Calculated properties

[PBEsol + harmonic transition-state theory on rescaled r2SCAN geometries and vibrations] Ni3Si (Pm-3m), F migration by the interstitial mechanism, under 1 bar of F2, as if the solution stayed dilute and no compound formed (remark: not checked against measurements): log10 of the permeability in atoms/(m s) (100 °C) = -20.9, log10 of the permeability in atoms/(m s) (400 °C) = -3.3, log10 of the permeability in atoms/(m s) (800 °C) = 5.0
[PBEsol + harmonic transition-state theory on rescaled r2SCAN geometries and vibrations] cubic W (Im-3m, #229), interstitial Cl (Cl(i)) diffusion, HCl/H2 atmosphere at 1 bar per gas, treated as a dilute solid solution with no compound precipitation (remark: not checked against measurements): log10 of the permeability in atoms/(m s) (100 °C) = -103.5, log10 of the permeability in atoms/(m s) (400 °C) = -49.9, log10 of the permeability in atoms/(m s) (800 °C) = -25.0
[r2SCAN+rVV10 + harmonic transition-state theory on rescaled r2SCAN geometries and vibrations] cubic hafnium nitride HfN (Fm-3m, #225), interstitial F (F(i)) diffusion, F2 pressure of 1 bar, dilute limit assumed, compound phases excluded (remark: not checked against measurements): log10 of the permeability in atoms/(m s) (100 °C) = -8.7, log10 of the permeability in atoms/(m s) (400 °C) = 3.2, log10 of the permeability in atoms/(m s) (800 °C) = 8.7
[r2SCAN+rVV10 + harmonic transition-state theory on rescaled r2SCAN geometries and vibrations] cubic Cu (Fm-3m, #225), interstitial H (H(i)) diffusion, over-barrier hopping only, P_H2 = 1 bar, extrapolated from the dilute limit, compound precipitation ignored (remark: the same calculation in r2SCAN missed its lab check on activation energies): log10 of the permeability in atoms/(m s) (100 °C) = 8.1, log10 of the permeability in atoms/(m s) (400 °C) = 13.2, log10 of the permeability in atoms/(m s) (800 °C) = 15.5
[r2SCAN + harmonic transition-state theory on rescaled RPBE geometries and vibrations] hexagonal Co (P63/mmc, #194), interstitial O (O(i)) diffusion, ferromagnetic, in the fastest direction, nearly isotropic, under 1 bar of O2, as if the solution stayed dilute and no compound formed (remark: the same calculation in RPBE missed its lab check on diffusivities; this functional tends to overestimate metals' moments): log10 of the permeability in atoms/(m s) (400 °C) = 13.4, log10 of the permeability in atoms/(m s) (800 °C) = 15.2
[RPBE + harmonic transition-state theory on rescaled r2SCAN geometries and vibrations] hexagonal tantalum silicide TaSi2 (P6222, #180), interstitial F (F(i)) diffusion, fast-diffusion direction, little anisotropy, 1 bar F2 atmosphere, dilute-limit model excluding compound formation (remark: not checked against measurements): log10 of the permeability in atoms/(m s) (100 °C) = -7.6, log10 of the permeability in atoms/(m s) (400 °C) = 3.8, log10 of the permeability in atoms/(m s) (800 °C) = 9.1
[PBEsol + harmonic transition-state theory on rescaled r2SCAN geometries and vibrations] Mo (Im-3m), H migration by the interstitial mechanism, no tunneling, under 1 bar of H2, as if the solution stayed dilute and no compound formed (remark: the same calculation in r2SCAN missed its lab check on activation energies): log10 of the permeability in atoms/(m s) (100 °C) = 10.1, log10 of the permeability in atoms/(m s) (400 °C) = 14.1, log10 of the permeability in atoms/(m s) (800 °C) = 16.0
[r2SCAN+rVV10 + harmonic transition-state theory on rescaled r2SCAN geometries and vibrations] cubic Ir (Fm-3m, #225), interstitial Cl (Cl(i)) diffusion, Cl2 pressure of 1 bar, dilute limit assumed, compound phases excluded (remark: not checked against measurements; the small cell strains the interstitial, raising its energy; the small cell strains the saddle, raising its energy): log10 of the permeability in atoms/(m s) (100 °C) = -122.8, log10 of the permeability in atoms/(m s) (400 °C) = -60.3, log10 of the permeability in atoms/(m s) (800 °C) = -31.3